Formula	Symmetry	System	Theory	Remark	Result
hydroxylated monoclinic HfO2(-111), with 2.3 terminal OH and 2.3 bridging OH per nm²	-	band of the Si-O stretch of O bonded to Hf and Si (one mode per cell) at the reacting site after the step O-H* + SiCl4 → O-SiCl3* + HCl, 1.3 nm² cell	rev-vdW-DF2	such values missed their lab check in r2SCAN+rVV10; the product may have lower forms	harmonic wavenumber 879 cm-1
uncovered, distorted (100) face of TaN in its cubic phase	-	surface Ta atom (bonded to H and 5 N; 0.7 Å below the adsorbate-free surface's top heavy atom) beside intact adsorbed SiHMe3, adsorbed at an areal density of 0.65/nm²	r2SCAN ΔSCF on r2SCAN+rVV10 geometries	its lab check passed, but had no case like this; the thin slab distorts; the surface is metastable, as it has a lower form; the slab is probably too thin, so it may be 0.4 eV off; at best metastable, as a reacted form is lower	core-level Ta 4f7/2 binding-energy shift (relative to the substrate's own line) -0.10 eV; initial-state part of the Ta 4f7/2 shift (relative to the substrate's own line) -0.21 eV; final-state (screening) part of the Ta 4f7/2 shift (relative to the substrate's own line) 0.11 eV
α-cristobalite SiO2(101) with 4.9 single silanols per nm²	-	reaction O-H* + Cu(hfac)2 → O-Cu(hfac)* + Hhfac (first ligand exchange), 1.63 nm² cell	r2SCAN+rVV10	this method missed its lab check on barriers; crowded by its periodic images; the saddle may be that of another motion	activation barrier (from the adsorbed state) 0.92 eV; transition-state energy (relative to the separated reactants) -0.44 eV; reverse barrier (from an intermediate) 0.12 eV
amorphous Ga-Zn-O with Ga:Zn = 5:1	-	O atom (bonded to 3 Ga at 1.84 to 1.98 Å), pristine, quenched model 5	r2SCAN with semicore states	such values missed their lab check; a learned potential made the glass; the sign means little, as η is near 1	quadrupole coupling C_Q of ¹⁷O 4.50 MHz
elementary step HCOOH* → CHOH* + O* on (CH3)3CN-covered Mo(110) with 2.9 preadsorbed (CH3)3CN per nm²	-	slab cell with a surface area of 1.75 nm²	harmonic transition-state theory on r2SCAN+rVV10//rev-vdW-DF2	the same calculation in rev-vdW-DF2 missed its lab check on clean surfaces' barriers	log10 of the forward rate constant in s⁻¹ (200 °C) 9.2; log10 of the forward rate constant in s⁻¹ (300 °C) 9.9; log10 of the forward rate constant in s⁻¹ (400 °C) 10.4; log10 of the backward rate constant in s⁻¹ (300 °C, per site at unit coverages) -4.2
La- and Nb-codoped o-ZrO2 (Pca2₁), La at 6.25% and Nb at 6.25% of the cation sublattice	-	film orientation (001), biaxial strain -2%, one Zr28La2Nb2O64 SQS, switching path: uniform, via Pbcm, oxygen through the cation planes	LDA	not checked against measurements	switching barrier 106.4 meV per formula unit; energy of the reversed state relative to the start, with the dopants left in place 0.9 meV per formula unit; spontaneous polarization (half the charge switched along c) 68.0 μC/cm²
wurtzite GaN	P63mc	Mn on Ga's site next to a vacancy of N, charge 0, spin 5/2, about Cs symmetry, nucleus: Mn with 3 N at 2.06 Å, part of the defect and with the most spin	HSE06	not checked against measurements	quadrupole coupling eQVzz/h of ⁵⁵Mn 56.6 MHz; field-gradient asymmetry η 0.04
AlN	-	Si atom occupying an Al lattice site adjacent to a Hf atom occupying an Al lattice site, charge 0, atom: N with 1 Si at 1.83 Å, 2 Al at 1.85 to 1.87 Å and 1 Hf at 2.10 Å, 1.8 Å from the defect	r2SCAN	-	Bader charge of N (ground state) -2.21 e; change in the Bader charge of N (from the perfect crystal) 0.19 e
aqueous Si–N cleavage of the Si(NHSiH3)(NH2)2-NHSiH3 cluster model of SiN_x with water as the reactant and NH3 as the promoter	-	1 M etchant, 3 more waters treated explicitly, associative channel	LC-ωPBE-D3(BJ)/SMD//B3LYP-D4	this method missed its lab check; the change with temperature is unreliable; ωB97M-V's Si-N barriers are far below those from measured etch rates	log10 of the Eyring rate per bond in s⁻¹ (80 °C, 1 mol/L of etchant) 1.6
non-crystalline In–Ga–Zn oxide with [In]:[Ga]:[Zn] = 5:1:6	-	O atom (bonded to 2 In, 1 Ga and 1 Zn at 1.88 to 2.25 Å), pristine, quenched model 6	LAK on r2SCAN geometries	such values missed their lab check; a learned potential made the glass; the sign means little, as η is near 1	quadrupole coupling C_Q of ¹⁷O 1.71 MHz
sphalerite (ZnS)	-	Mo atom occupying a Zn lattice site, optimal growth conditions for doping, Mo at 0 eV and Zn at -0.5 eV on a chemical-potential scale where the pure elements are 0	r2SCAN with HSE06 band edges	an unsure finite-size correction; not checked against measurements	formation energy with Fermi level at valence band top (charge +3) -0.06 eV
bulk GaP (F-43m) in which Be substitutes for 6.25% of the Ga (N_Be = 1.5×10²¹ cm⁻³)	-	periodic dopants in charge state q = 0, undoped lattice parameters from r2SCAN, w/o SOC	r2SCAN	not checked against measurements	shift of the valence band edge on doping (aligned at the host's cores) 0.092 eV; spectral weight kept by the valence band edge 99 %; share of the valence band edge on Be 1.1 %; shift of the conduction band edge on doping (aligned at the host's cores) 0.102 eV; spectral weight kept by the conduction band edge 98 %; share of the conduction band edge on Be 1.1 %